zirconium pentatelluride, 2D form, +2.4% biaxial strain in its plane / GGA-PBEsol / E(ε) − E(0): 10.70 meV per atom / average in-plane stress (tensile positive): 1.583 N/m
trigonal Al₂NP (space group P3m1), +2.4% biaxial strain in the (10-10) plane / SCAN / E(ε) − E(0): 12.50 meV per atom / ⟨σ∥⟩ (tension positive): 5.986 GPa
orthorhombic ZnHgO₂ (space group Cmmm), +3.6% uniaxial strain along [100], other dimensions held / MACE-MPA-0 (machine-learned potential) / E(ε) − E(0): 6.864 meV per atom / uniaxial stress (+ tensile, − compressive): 3.739 GPa
monoclinic NbTaBi₂O₈ (space group Pm), +3% uniaxial strain along [100], other dimensions held / GGA-PBEsol / E(ε) − E(0): 1.801 meV per atom / uniaxial stress (+ tensile, − compressive): 1.699 GPa
monoclinic NiPt₂CoSi₄ (space group Pm), -3% biaxial strain in the (010) plane, other dimensions held / GGA-PBEsol / E(ε) − E(0): 34.90 meV per atom / ⟨σ∥⟩ (tension positive): -15.11 GPa
tetragonal Ga₂MgGeN₄ (space group I-4), +0.75% biaxial strain in the (001) plane / GGA-PBEsol / E(ε) − E(0): 0.919 meV per atom / ⟨σ∥⟩ (tension positive): 1.679 GPa
trigonal Al₄In₂AsPSb₄ (space group P3m1), +3.38% shear strain between [1-100] and [11-20] / GGA-PBE / E(ε) − E(0): 2.498 meV per atom / shear stress component: 0.867 GPa
trigonal ZnCd₂MgO₄ (space group P3m1), -2.4% biaxial strain in the (10-10) plane / GGA-PBE / E(ε) − E(0): 6.649 meV per atom / ⟨σ∥⟩ (tension positive): -3.008 GPa
hexagonal Al₅Cr (space group P6₃22), +0.75% biaxial strain in the (0001) plane / MACE-MPA-0 (machine-learned potential) / E(ε) − E(0): 0.922 meV per atom / ⟨σ∥⟩ (tension positive): 1.312 GPa
tetragonal TiHfN₂ (space group P4/mmm), +1% biaxial strain in the (001) plane / revPBE (remark: doubtful) / E(ε) − E(0): 3.565 meV per atom
trigonal MgCd₂Se₃ (space group P3m1), +4.5% uniaxial strain along [1-100] / PET-OMAD-S (machine-learned potential) / E(ε) − E(0): 7.182 meV per atom / uniaxial stress (+ tensile, − compressive): 1.997 GPa
SnZrSSe₃, 2D form, +3.6% uniaxial strain along a shortest lattice vector, other dimensions held / MACE-MPA-0 (machine-learned potential) / E(ε) − E(0): 9.235 meV per atom / uniaxial stress (tension positive): 1.841 N/m
cubic TaBaO₃ (space group Pm-3m), +2% biaxial strain in the (111) plane / MACE-MPA-0 (machine-learned potential) / E(ε) − E(0): 8.099 meV per atom / ⟨σ∥⟩ (tension positive): 4.607 GPa
zincblende aluminum phosphide, -3% uniaxial strain along [110] / DFT-LDA / E(ε) − E(0): 7.736 meV per atom / uniaxial stress (+ tensile, − compressive): -4.174 GPa
tetragonal In₂AsN (space group P-4m2), -2% biaxial strain in the (001) plane / PET-MAD-S 1.6 (machine-learned potential) / E(ε) − E(0): 5.675 meV per atom / ⟨σ∥⟩ (tension positive): -2.158 GPa
rhombohedral Sn₃Si₇ (space group R3m), -2.4% biaxial strain in the (0001) plane, other dimensions held / DFT-LDA / E(ε) − E(0): 16.72 meV per atom / ⟨σ∥⟩ (tension positive): -4.978 GPa
monoclinic AlGa₂LuO₆ (space group Cm), +3% biaxial strain in the (001) plane, other dimensions held / PBE+D3(BJ) / E(ε) − E(0): 20.63 meV per atom / ⟨σ∥⟩ (tension positive): 8.697 GPa
orthorhombic HZO (space group Pmmn), -1% uniaxial strain along [100] / SevenNet-0 (machine-learned potential) / E(ε) − E(0): 0.717 meV per atom / uniaxial stress (+ tensile, − compressive): -2.002 GPa
BaSrTi2O6 (space group Pmm2), +2.25% uniaxial strain along [100] / vdW-DF-cx / E(ε) − E(0): 4.794 meV per atom / uniaxial stress (+ tensile, − compressive): 5.477 GPa
trigonal tellurium (space group P3₁21), +1.5% uniaxial strain along [11-20], other dimensions held / PBE+rVV10L / E(ε) − E(0): 0.907 meV per atom / uniaxial stress (+ tensile, − compressive): 0.598 GPa
hexagonal MoSeTe (space group P6₃mc), +1% biaxial strain in the (0001) plane, other dimensions held / PBE+D2 / E(ε) − E(0): 2.774 meV per atom / ⟨σ∥⟩ (tension positive): 1.896 GPa
Fe2P-type palladium silicide, -2.4% uniaxial strain along [1-100] / PET-MAD-S 1.6 (machine-learned potential) / E(ε) − E(0): 2.463 meV per atom / uniaxial stress (+ tensile, − compressive): -2.283 GPa
tetragonal W₂NbGe₃Si₃ (space group I4mm), -1% biaxial strain in the (100) plane / GGA-PBEsol (remark: doubtful) / E(ε) − E(0): 3.176 meV per atom
rhombohedral AlInCdO₄ (space group R3m), -1.5% uniaxial strain along [0001], other dimensions held / GGA-PBEsol / E(ε) − E(0): 2.547 meV per atom / uniaxial stress (+ tensile, − compressive): -4.494 GPa